First-principles data

* clean (110) surface of tungsten, reaction [C5H14NSi]* + AlEt3 → Et* + [C5H14NSi]AlEt2* (AlEt3 = triethylaluminium) at a full inhibitor layer of (dimethylamino)trimethylsilane (bound by SiMe3(NMe2) → SiC5H14N* + ½ H2; 2.0 per nm²), 1.48 nm² cell, gas at 10 Pa: transition-state theory on r2SCAN+rVV10 (remark: not checked against measurements; with estimated vibrations) log10 of the pre-exponential factor for the reaction from the adsorbed state in s⁻¹ at 250 °C 10.1, decadic logarithm of the rate coefficient in s⁻¹ for reaction out of the adsorbed state at 250 °C -8.2
* bare TiN(100), reaction [C5H8N]* + Ru(EtCp)2 → EtCp* + [C5H8N]Ru(EtCp)* (Ru(EtCp)2 = bis(ethylcyclopentadienyl)ruthenium) at a full inhibitor layer of pentanenitrile (bound by BuCN → C5H8N* + ½ H2; 2.8 per nm²), less one molecule per cell,, 1.78 nm² cell, gas at 10 Pa: transition-state theory on r2SCAN+rVV10 (remark: not checked against measurements; from a constrained structure, not a true saddle; its electronic state is in doubt; the constraint may raise the top; with estimated vibrations) log10 of the pre-exponential factor for the reaction from the adsorbed state in s⁻¹ at 250 °C 13.1, decadic logarithm of the rate coefficient in s⁻¹ for reaction out of the adsorbed state at 250 °C -15.5
* a-HfO2 (6.7 OH/nm²), reaction Hf(NMe2)4 → HfC8H24N4(H)* (in which the surface's O-H bond parts, with what it took from the surface in brackets; Hf(NMe2)4 = tetrakis(dimethylamido)hafnium) at a full inhibitor layer of (3-aminopropyl)triethoxysilane (bound by APTES + H* → SiC7H18NO2* + C2H6O; 1.7 per nm²), less one molecule per cell,, 1.19 nm² cell, gas at 10 Pa: transition-state theory on r2SCAN+rVV10 (remark: not checked against measurements; from a constrained structure, not a true saddle; one patch of a glass that a learned potential made; the reference layer relaxed to a lower form; with estimated vibrations) log10 of the pre-exponential factor for the reaction from the adsorbed state in s⁻¹ at 250 °C 13.1, decadic logarithm of the rate coefficient in s⁻¹ for reaction out of the adsorbed state at 250 °C 9.0
* pristine amorphous Al2O3, reaction SiMe3(NMe2) → SiC4H12N* + CH3* (SiMe3(NMe2) = (dimethylamino)trimethylsilane), 1.11 nm² cell, gas at 10 Pa: transition-state theory on r2SCAN+rVV10 (remark: this method missed its lab check on sticking probabilities; one patch of a glass that a learned potential made) log10 of the pre-exponential factor for the reaction from the adsorbed state in s⁻¹ at 250 °C 11.7, decadic logarithm of the rate coefficient in s⁻¹ for reaction out of the adsorbed state at 250 °C 2.6, log kb (base 10, backward reaction, s⁻¹) at 250 °C -2.6, log₁₀ of the forward reaction rate per surface site (s⁻¹) at 250 °C, back reaction ignored 2.6